{"compound": "orthorhombic ScMgB4", "space_group": "Pmma", "system": "m/n superlattice, m = 2, n = 2", "method": "LDA (VWN)", "computed Eg [eV]": 0.0}
{"compound": "phi-AgIn2", "space_group": "I4/mcm", "system": "at 2 GPa", "lab value": "AgIn2 (C16, I4/mcm) at ambient pressure: band gap = 0 eV (a metal, no gap)", "method": "HISS", "computed Eg [eV]": 0.0}